Simulation summary

YIr2Si2 (P4/nmm, No. 129), partner: Mg(0001) by r2SCAN+rVV10 → interfacial adhesion work W_adh with Mg(0001) at the r²SCAN+rVV10 level 2.81 J m⁻²
LuBN2 (R-3c) by DFT (r2SCAN) → ρ 8.49 g/cc, decomposition energy (negative if stable) 88 meV/atom, cohesive energy per atom 6.66 eV per atom
W(110) (Pm-3n)/BN(110) (F-43m) by r2SCAN+rVV10 (remark: this method failed a lab check: work of separation) → interfacial work of separation 2.98 J m⁻²
Ca(100) (Fm-3m)/HfMo2(111) (Fd-3m), fit 4 by r2SCAN+rVV10 → interfacial work of separation 2.27 J m⁻², minimum distance across the interface d_min 2.91 angstrom, contact potential difference Φ(Ca) − Φ(HfMo2) -1.95 eV
MgI2(0001) (P-3m1)/SnF3(111) (Fm-3m) by r2SCAN+rVV10 → interfacial work of separation 0.136 J m⁻², minimum distance across the interface d_min 3.35 angstrom, dipole potential step across the interface -0.231 eV
Fm-3m Cu(100) on I41/a CaWO4(001), fit 2 by r2SCAN+rVV10 → minimum distance across the interface d_min 2.19 angstrom, dipole potential step across the interface 0.761 eV
YGa2(10-11) (P6/mmm)/SrSnO3(001) (Pnma) by r2SCAN+rVV10 (remark: this method failed a lab check: work of separation) → interfacial work of separation 2.31 J m⁻²
Pm-3m TmMg(111) on R-3c InF3(0001) by r2SCAN+rVV10 → minimum distance across the interface d_min 1.90 angstrom, dipole potential step across the interface -0.982 eV
BN(0001) (P6_3/mmc)/Te(10-10) (P3_121) by r2SCAN+rVV10 → interfacial work of separation 0.258 J m⁻², minimum distance across the interface d_min 3.49 angstrom, dipole potential step across the interface -0.189 eV
BaNbO3(100) (Pm-3m)/MoTe2(001) (P2_1/m) by r2SCAN+rVV10 → interfacial work of separation 1.08 J m⁻², minimum distance across the interface d_min 3.28 angstrom, contact potential difference Φ(BaNbO3) − Φ(MoTe2) -2.59 eV
ZnS(110) (F-43m) covered by LaSeF(10-10) (P6_3/mmc) by r2SCAN+rVV10 with HSE06 band edges → ΔEv (LaSeF relative to ZnS) 0.440 eV, ΔEc (LaSeF relative to ZnS) -0.516 eV
MnPS3(001) (C2/m)/Si(111) (Fd-3m), fit 3 by r2SCAN+rVV10 → minimum distance across the interface d_min 3.19 angstrom
In0.1875Ga0.8125As0.6875Sb0.3125/In0.1875Al0.625Ga0.1875As0.6875Sb0.3125, strained to InP (001) by HSE06+SOC → ΔEc (In0.1875Al0.625Ga0.1875As0.6875Sb0.3125 relative to In0.1875Ga0.8125As0.6875Sb0.3125) 0.637 eV, ΔEv (In0.1875Ga0.8125As0.6875Sb0.3125 relative to In0.1875Al0.625Ga0.1875As0.6875Sb0.3125) 0.251 eV, theoretical energy gap of In0.1875Ga0.8125As0.6875Sb0.3125 0.569 eV, theoretical energy gap of In0.1875Al0.625Ga0.1875As0.6875Sb0.3125 1.46 eV
P6/mmm YCu5(0001) on Fm-3m CdF2(111) by r2SCAN+rVV10 with HSE06 band edges (remark: this method failed a lab check: a barrier's change between two metals on one substrate) → electron Schottky barrier 0.135 eV, hole Schottky barrier 5.09 eV
Be(0001) on LiF(110) (rock salt structure) by r2SCAN+rVV10 with HSE06 band edges → electron Schottky barrier 5.85 eV
In0.5Al0.0625Ga0.4375As/Al0.625Ga0.375As0.4375Sb0.5625 on Al0.625Ga0.375As0.4375Sb0.5625(001) by HSE06+SOC → ΔEc (Al0.625Ga0.375As0.4375Sb0.5625 relative to In0.5Al0.0625Ga0.4375As) 1.01 eV, ΔEv (In0.5Al0.0625Ga0.4375As relative to Al0.625Ga0.375As0.4375Sb0.5625) -0.169 eV, theoretical energy gap of In0.5Al0.0625Ga0.4375As 0.651 eV, theoretical energy gap of Al0.625Ga0.375As0.4375Sb0.5625 1.49 eV
YB2C4 (P3_121, No. 152) by DFT (r2SCAN) → formation energy -0.31 eV per atom
I4/mmm In(101) on P42/mnm TiO2(110) by r2SCAN+rVV10 → minimum distance across the interface d_min 2.28 angstrom, dipole potential step across the interface -1.18 eV
Fe(110) (Im-3m)/Mg2GeO4(110) (Fd-3m) by r2SCAN+rVV10 → minimum distance across the interface d_min 1.98 angstrom, dipole potential step across the interface -0.128 eV
PtW/HfO2 interface by r2SCAN with HSE06 band edges (remark: a learned potential made the glass; doubtful) → hole Schottky barrier 3.53 eV
In0.3125Ga0.6875As0.25Sb0.75/InAlSb (In fraction 0.25), strained to GaSb (001) by HSE06+SOC → ΔEc (In0.25Al0.75Sb relative to In0.3125Ga0.6875As0.25Sb0.75) 0.807 eV, ΔEv (In0.3125Ga0.6875As0.25Sb0.75 relative to In0.25Al0.75Sb) 0.143 eV, theoretical energy gap of In0.3125Ga0.6875As0.25Sb0.75 0.313 eV, theoretical energy gap of In0.25Al0.75Sb 1.26 eV
Tc(10-11) (P6_3/mmc)/CdF2(110) (Fm-3m) Schottky contact by r2SCAN+rVV10 with HSE06 band edges (remark: this method failed a lab check: a barrier's change between two metals on one substrate) → electron Schottky barrier 0.287 eV, hole Schottky barrier 4.94 eV
Co(110) (Fm-3m)/CuAlO2(01-12) (R-3m) by r2SCAN+rVV10 (remark: this method failed a lab check: work of separation) → interfacial work of separation 1.58 J m⁻²
W(100) (Im-3m)/TiC(100) (Fm-3m), fit 2 by r2SCAN+rVV10 → interfacial work of separation 5.98 J m⁻², minimum distance across the interface d_min 2.06 angstrom, contact potential difference Φ(W) − Φ(TiC) -0.270 eV